[r2SCAN meta-GGA] IrN2 (P21/c, No. 14): harmonic average of the effective mass of holes over crystal directions = 0.387 m0